HSE gives CsRbH2Br4 in I422 a formation energy of -1.16 eV per atom.

r2SCAN+rVV10 predicts that Sn5Se3Te2 in C2/m has a formation energy of -0.37 eV per atom.

r2SCAN+rVV10 gives NaLuTe2 in R-3m (remark: doubtful: it includes the strain energy of another functional's geometry) a formation energy of -1.50 eV per atom.

MACE-MPA-0 (machine-learned potential) predicts that Si2GeO6 in Cc has a formation energy of -2.57 eV per atom.

MACE-MPA-0 (machine-learned potential) gives ZrWV2 in Fm-3m a formation energy of 0.12 eV per atom.

r2SCAN+D4 predicts that Mg4ZnSe5 in R3m (remark: doubtful: it includes the strain energy of another functional's geometry) has a formation energy of -1.34 eV per atom.

TM gives Cs2Al2As2S in C2/m a formation energy of -0.82 eV per atom.

vdW-DF3-opt1 predicts that InGa3Al2P4As2 in Cm (remark: doubtful: it includes the strain energy of another functional's geometry) has a formation energy of -0.40 eV per atom.

GGA-PBEsol gives LiCa2BiO in P4/mmm a formation energy of -1.69 eV per atom.

SevenNet-0 (machine-learned potential) predicts that ScHfS in P4/nmm has a formation energy of -1.24 eV per atom.

r2SCAN+D3(BJ)-ATM predicts that Fr2PI3Br2 in Cm has a formation energy of -1.21 eV per atom.

WC gives HfZr2C3 in P3m1 a formation energy of -0.28 eV per atom.

HSE gives Sc2InAlGa2N6 in Pm a formation energy of -0.81 eV per atom.

OFR2 gives La4PdPtSi6 in C2 a formation energy of -0.98 eV per atom.

revTPSS gives WMoVC3 in P-6 (remark: doubtful: it includes the strain energy of another functional's geometry) a formation energy of -0.23 eV per atom.

r2SCAN+D3(BJ)-ATM gives CuAu-ordered CuInTe2 in P-4m2 a formation energy of -0.34 eV per atom. Measurements on CuInTe2 (I-42d) find a formation enthalpy of -107.1 kJ/mol.

r2SCAN+rVV10 predicts that ZnHfO3 in R-3 has a formation energy of -2.87 eV per atom.

r2SCAN+SOC gives MgAgSn in F-43m a formation energy of -0.15 eV per atom.

r2SCAN+rVV10 gives MgAsSe3 in R-3 a formation energy of -0.61 eV per atom.

mBEEF gives Ti3Rh2NiGaAl2 in Amm2 (remark: doubtful: it includes the strain energy of another functional's geometry) a formation energy of -0.83 eV per atom.

HSE gives Nb3MoCN2 in Immm a formation energy of -0.83 eV per atom.

GGA-PBEsol gives BaCaHg2Al2 in P-3m1 a formation energy of -0.45 eV per atom.

r²SCAN gives Au2ZnSnSeTe3 in Cm a formation energy of -0.20 eV per atom.

mBEEF predicts that Ca3MgO4 in Pmmm has a formation energy of -3.04 eV per atom.